Q: What does r2SCAN+rVV10 give for CdBrCl (R3m, #160)?
A: The layer-to-layer distance in the crystal is 6.05 angstrom and the closest atomic contact between neighboring layers is 3.80 angstrom.

Task: estimate the r2SCAN+rVV10 result for Ni2VTe3 (P2_1/m, #11).
Answer: layer-to-layer distance in the crystal 6.78 angstrom and closest atomic contact between neighboring layers 3.83 angstrom

Q: What does r2SCAN+rVV10 give for AuSeO4 (P-1, #2)?
A: The layer-to-layer distance in the crystal is 4.22 angstrom and the closest atomic contact between neighboring layers is 2.78 angstrom.

Q: What does r2SCAN+rVV10 give for Sc2SeSBr2 (Pmm2, #25)?
A: The layer-to-layer distance in the crystal is 7.85 angstrom and the closest atomic contact between neighboring layers is 3.84 angstrom.

Task: estimate the r2SCAN+rVV10 result for MgGeS3 (C2/m, #12).
Answer: layer-to-layer distance in the crystal 9.90 angstrom and closest atomic contact between neighboring layers 3.63 angstrom

Task: estimate the r2SCAN+rVV10 result for AgSeF5 (Pnma, #62).
Answer: layer-to-layer distance in the crystal 7.79 angstrom and closest atomic contact between neighboring layers 2.78 angstrom

Task: estimate the r2SCAN+rVV10 result for GeS (Cmcm, #63).
Answer: layer-to-layer distance in the crystal 5.42 angstrom and closest atomic contact between neighboring layers 3.50 angstrom

Q: What does r2SCAN+rVV10 give for BaSrPdSi (R3m)?
A: The layer-to-layer distance in the crystal is 8.52 angstrom and the closest atomic contact between neighboring layers is 5.01 angstrom.

Task: estimate the r2SCAN+rVV10 result for C10H8CoN2S2 (C2/c).
Answer: layer-to-layer distance in the crystal 4.84 angstrom and closest atomic contact between neighboring layers 2.48 angstrom

Task: estimate the r2SCAN+rVV10 result for TaS3 (C2/m, #12).
Answer: layer-to-layer distance in the crystal 9.28 angstrom and closest atomic contact between neighboring layers 3.54 angstrom

Q: What does r2SCAN+rVV10 give for CoTiTe4 (P2/m, #10)?
A: The layer-to-layer distance in the crystal is 6.37 angstrom and the closest atomic contact between neighboring layers is 3.86 angstrom.

Task: estimate the r2SCAN+U+rVV10 result for KMo2O2Cl6 (C2/m).
Answer: layer-to-layer distance in the crystal 5.83 angstrom and closest atomic contact between neighboring layers 3.57 angstrom

Q: What does r2SCAN+rVV10 give for CoIrTe4 (P2/m)?
A: The layer-to-layer distance in the crystal is 5.49 angstrom and the closest atomic contact between neighboring layers is 3.55 angstrom.

Task: estimate the r2SCAN+rVV10 result for SiSe2 (P2_1/c, #14).
Answer: layer-to-layer distance in the crystal 6.20 angstrom and closest atomic contact between neighboring layers 3.70 angstrom

Q: What does r2SCAN+rVV10 give for InSe3 (P1)?
A: The layer-to-layer distance in the crystal is 6.45 angstrom and the closest atomic contact between neighboring layers is 3.34 angstrom.

Task: estimate the r2SCAN+rVV10 result for Sb3O2S2 (C2/m, #12).
Answer: layer-to-layer distance in the crystal 5.71 angstrom and closest atomic contact between neighboring layers 3.33 angstrom